Simulation summary

| Formula | Symmetry | Theory | ΘD (elastic) [K] |
|---|---|---|---|
| Ca2SiAl | Cmcm | PBEsol | 434.7 |
| Na2Ag2Al | Immm | PBEsol | 208.1 |